crystal  system  functional  remark  shortest C–C bond [Å]  longest C-C bond distance [Å]  r(C_ads–Ni_surf) [Å]  vertical position with respect to the top non-H surface atom prior to adsorption [Å]
bare NiSi(010), in the setting Pnma, whose b is the shortest axis  C atom (in C4F5; bonded to 2 C, and to Ni of the surface) of reacted hexafluorobutadiene (split into C4F5 (on Ni and Si) and F (on Si)), coverage 0.89 per nm²  r²SCAN+rVV10  the thin slab distorts; the surface is metastable, as it has a lower form; other products may be lower  1.34  1.50  1.97  1.6